Computed values

[r²SCAN on r²SCAN+rVV10 geometries] (0001) face of beta-Si3N4 bearing 6.0 NH2 and 6.0 NH species per square nanometre, surface N atom (bonded to H and Si, and to Si of the adsorbate; donating an H bond to N; level with the adsorbate-free surface's top heavy atom) beside the adsorbed product of the step N-H* + SiMe3Cl → N-SiMe2Cl* + CH4, surface concentration Γ = 0.67 nm⁻² (remark: the product may have lower forms): Bader atomic charge q(N) in the electronic ground state = -2.04 e, Bader charge of N with the core hole (hole charge included) = -1.60 e